{"compound": "LiCoCO7P", "space_group": "P21", "method": "r²SCAN+U", "distance to the next valence band of its spin [eV]": 0.06}
{"compound": "ordered Cs0.5Li0.5OsO4", "space_group": "C2/m", "method": "r²SCAN", "distance to the next valence band of its spin [eV]": 0.00}
{"compound": "OsRhSrO6", "space_group": "P312", "method": "r²SCAN", "distance to the next valence band of its spin [eV]": 0.12}
{"compound": "MnPbNa2Br6", "space_group": "R3", "method": "r²SCAN+U+rVV10", "distance to the next valence band of its spin [eV]": 0.12}
{"compound": "NiAsO3", "space_group": "P1", "method": "r²SCAN+U", "distance to the next valence band of its spin [eV]": 0.17}
{"compound": "AlCoTeO6", "space_group": "C2/c", "method": "r²SCAN+U", "distance to the next valence band of its spin [eV]": 0.05}
{"compound": "HgZnPdF6", "space_group": "P-31c", "method": "r²SCAN", "distance to the next valence band of its spin [eV]": 0.00}
{"compound": "HgNiCl5", "space_group": "C2/c", "method": "r²SCAN+U+rVV10", "distance to the next valence band of its spin [eV]": 0.02}